First-principles data

Formula; System; Theory; Theoretical electronic band gap [eV]
Zr2NbIn; (110) film, about 12 Å thick; MS-B86bl; 0.0